DFT results

ordered Hg0.6Zn0.4S (Imm2, no. 44) was studied in PBEsol (remark: doubtful: the gap is so narrow that the bands may be inverted), where its mean electron effective mass equals 0.04 electron masses.

Fr3At2IBr3Cl3 (Cm, no. 8) was studied in TASK (remark: doubtful), where its mean electron effective mass equals 2.88 electron masses.

Within LDA, ordered Cd0.2Zn0.8S (R3m, no. 160) is found to have a mean electron effective mass of 0.15 electron masses.

Within WC, ZnIn2PbCl6 (R3, no. 146) is found to have a mean electron effective mass of 0.44 electron masses.

Within PBEsol, LuSc3O6 (R3, no. 146) is found to have a mean electron effective mass of 1.88 electron masses.

Mg3Cd2HgS6 (C2/m, no. 12) was studied in r2SCAN, where its mean electron effective mass equals 0.29 electron masses.

Within r2SCAN, ordered InP0.75As0.25 (P3m1, no. 156) is found to have a mean electron effective mass of 0.06 electron masses.

Within mTASK, TaIrGe (F-43m, no. 216) is found to have a mean electron effective mass of 0.28 electron masses.